[r2SCAN] F6LuNa3 (Ia-3): magnetic moment = 0.00 μB/atom
[r2SCAN] PbAl2O4 (Cmcm): magnetic moment = 0.00 μB/atom
[r2SCAN] Ba2H2LuO4Sc (I4/mmm): magnetic moment = 0.00 μB/atom
[r2SCAN+rVV10] CuInS6Zr2 (P-1): magnetic moment = 0.00 μB/atom
[r2SCAN] O5SbV (P212121): magnetic moment = 0.00 μB/atom
[r2SCAN] OPaTe (P4/nmm): magnetic moment = 0.33 μB/atom
[r2SCAN] Ni4CuGa3 (Im-3m): magnetic moment = 0.00 μB/atom
[r2SCAN+D4] AgSbS2 (silver antimony sulfide) (Pnma): magnetic moment = 0.00 μB/atom
[r2SCAN] AlCo5Y8Zr4 (Immm): magnetic moment = 0.00 μB/atom
[r2SCAN] InPdSb (P4/nmm): magnetic moment = 0.00 μB/atom
[r2SCAN] LaNb3O9 (C2/m): magnetic moment = 0.00 μB/atom
[r2SCAN] Ba2O6ScW (Fm-3m) (remark: the magnetic order is undecided): magnetic moment = 0.00 μB/atom